r²SCAN+D3(BJ) predicts that C14H12F12I2N2 (P-1) (at 4 GPa) (remark: doubtful) has a harmonic mean of the directional hole effective masses of 3.427 m₀. DFT-PBEsol gives EuNiSn3 (I4mm) (+1.6% biaxial strain parallel to (001)) a total magnetic moment per atom of 1.37 Bohr magnetons per atom. r²SCAN+SOC predicts that MgZrF6 (P4/mmm) (+1.6% biaxial strain parallel to (001)) has an atomic volume of 17.2 A^3/atom. DFT-HSE06 gives akimotoite (MgSiO3) (R-3) a calculated min. direct gap of 8.306 eV and a harmonic mean of the directional hole effective masses of 2.126 m₀. Experimentally, MgSiO3 (enstatite, Pbca) has a band gap of 8.8 eV (300 K, normal-incidence specular reflectance). MN15-L gives FeMn3Ni3 (R3m) a calculated VBM–CBM gap of 0.00 eV. rev-vdW-DF2 predicts that KAs4N3O6 (P6/mmm) has a strong optical absorption onset E_onset at 10 μm⁻¹ of 3.729 eV, an optical reflectivity at a wavelength of 589 nm of 13.23 %, a 589 nm refractive index of 2.144, an extinction coefficient k at 589 nm of 0.000, a 193 nm refractive index of 1.897 and an extinction coefficient k at 193 nm of 1.504. PET-OMat-S (machine-learned potential) predicts that PdCuSn4 (P4/mmm) (-0.75% uniaxial strain along [001]) has a ΔE vs. the undeformed cell of 0.148 meV per atom and an axial stress under uniaxial loading (tensile positive) of -0.284 GPa. DFT-PBEsol predicts that V6ON5 (I4/mmm) (at the lattice parameters of Nb6ON5) has a DOS within ~0.4 eV of E_F of 0.894 states/eV per atom, a spin polarization around the Fermi energy of -3.74 % and a highest spin moment of any atom of 0.346 μB. r²SCAN+D3(BJ) gives NiS2 (P-3m1) a stiffness matrix element C13 of 33.50 GPa, a stiffness matrix element C33 of 42.50 GPa, a stiffness matrix element C44 of 17.13 GPa and a Poisson's ratio ν_H in the Hill approximation of 0.274. DFT-r2SCAN gives Y2Co4In3 (P-3m1) an a-axis length of 4.654 Å, a length of lattice vector c of 8.677 Å, a density ρ of 7.732 g/cm3 and an average distance from each atom to its closest neighbor of 2.640 Å. mBEEF predicts that MnN (I4/mmm) (+1% biaxial strain parallel to (100)) has a DOS within ~0.4 eV of E_F of 0.301 states/eV per atom and a highest spin moment of any atom of 3.489 μB. Experimentally, unstrained MnN (θ, tetragonally distorted rocksalt, I4/mmm) has an ordered moment of 3.3 μB (for Mn, 298 K, neutron powder diffraction). MACE-MPA-0+D3(BJ) (machine-learned potential) predicts that C16H8Br2As2O2 (P21/c) (remark: doubtful: the cells may differ in a second way, such as a distortion that only some of them made, so their differences needn't come from the stated change) has a polycrystalline shear modulus in the Voigt-Reuss-Hill approximation of 5.83 GPa and a VRH-averaged elastic modulus E of 15.69 GPa.